BaO3 [Aea2] was studied in r2SCAN+D3(BJ), where its calculated direct gap E_g,dir equals 3.039 eV.
Within BEEF-vdW, Hf substituting for Sc in ScZr4In [C2/m] (1 in 6) (remark: doubtful: it includes the strain energy of another functional's geometry) is found to have a substitutional energy of 0.31 eV.
Within r²SCAN, Sr6PtBi2 [P-62m] is found to have a lattice constant a of 8.889 Å, a lattice parameter c of 4.807 Å, a volumetric mass density of 5.749 g/cm3, a ⟨d_NN⟩ of 3.400 Å and a smallest interatomic separation of 3.225 Å.
O substituting for N (next to 6 W) in V2W3C2N3 [P3m1] (1 in 12) was studied in HSE12s, where its DOS within ~0.4 eV of E_F equals 0.233 states/eV per atom.
Within HSE06, S_O in BaAuO2 [P63/mmc] (1 in 16) (remark: doubtful: the cells may be in different spin or electronic states, so their differences needn't come from the stated change) is found to have a substitutional energy of 0.76 eV.
Neutral v_Yb in Yb2O2S [P-3m1] (30-atom cell) was studied in r²SCAN, where its average outward displacement of the defect's nearest neighbors equals 0.239 Å and its displacement d_max of the most displaced host atom equals 0.273 Å.
Sb_Ge (site 2 of 3) in Ge5Te6 [C2/m] (1 in 15) was studied in r2SCAN+rVV10, where its substitutional energy equals -0.19 eV.
Within optB88-vdW, a two-dimensional (2D) nanosheet of ScOI is found to have an electron affinity of 4.03 eV.
Within Stillinger-Weber (force field), HgZn2S3 [Fdd2] is found to have a bulk modulus K of 78 GPa.
Within HSE06, the (110) surface of K2Pd2CoS4 [Fmmm] (5.3 Å film) is found to have an ionization potential (IP) of 3.69 eV.
A two-dimensional (2D) nanosheet of Ga2SeS [P2/m] (2 layers) was studied in r2SCAN+D3(BJ), where its ⟨d_NN⟩ equals 2.364 Å, its thickness d from the bottommost to the topmost atom equals 12.74 Å and its mean interlayer spacing ⟨d⟩ equals 7.912 Å.
Within PBEsol, a RuRhAl2(110) slab [Fm-3m] (6.3 Å film) is found to have a calculated band gap of 0.00 eV.
Ti substituting for I in CsIO3 [Pmn21] (1 in 6) was studied in HSE06, where its lattice constant a equals 6.791 Å, its b equals 4.526 Å, its lattice parameter c equals 6.768 Å, its mean distance between the dopant and its 3 nearest neighbours equals 1.782 Å and its per-atom volume change ΔV/V_0 equals -2.562 %.
Within PBEsol, a SrTeO4(001) slab [Pbcn] (7.6 Å film) is found to have a specific surface energy of 0.86 J/m^2.
Within r2SCAN+SOC, Al_Ge in TiCoGe [Pnma] (1 in 8) (remark: doubtful: it includes the strain energy of another functional's geometry) is found to have a substitutional energy of 0.69 eV.
Within PBEsol, Sc2ZrN2 [R-3m] is found to have a V/N of 14.1 Å³/atom.
A neutral La vacancy in LaVO4 [I41/a] (48-atom cell, from the pure elements) was studied in PBEsol, where its formation enthalpy equals 14.66 eV.
Within PBEsol, In3GaP2Sb2 [R3m] is found to have a Debye temperature from elastic constants of 246.0 K.
A two-dimensional (2D) nanosheet of Sc3CF3 [R-3] (1 layer) was studied in PET-MAD-S 1.6 (machine-learned potential) (remark: doubtful: it includes the strain energy of another functional's geometry), where its heat of formation equals -2.68 eV atom⁻¹.
Within HSE06, Sr2AgCuO4 [P4/mmm] is found to have a calculated band gap of 0.00 eV.
A neutral O vacancy (site 3 of 5) in Fe9O10 [P-1] (38-atom cell) was studied in PBEsol (remark: not the ground state), where its DOS within ~0.4 eV of E_F equals 0.700 states/eV per atom, its spin polarisation near the Fermi level equals -49.81 %, its total spin magnetic moment of the cell equals 73.17 Bohr magnetons and its largest single-site spin moment (m_max) equals 3.615 Bohr magnetons.
Within PBEsol, a MoRu2(110) slab [C2/m] (5.2 Å film) is found to have a specific surface energy of 3.37 J/m^2.
Within bond-order (force field), a ZnTe(100) slab [P42/mnm] (14.8 Å film) is found to have a specific surface energy of 0.47 J/m^2. In experiments on ZnTe (F-43m), the surface energy is 0.56 J/m² ((110) face, fracture energy, fracture experiments).
Within SevenNet-l3i5 (machine-learned potential), a Sc3Ta2NbC6(010) slab [C2/m] (14.3 Å film) is found to have a specific surface energy of 2.71 J/m^2.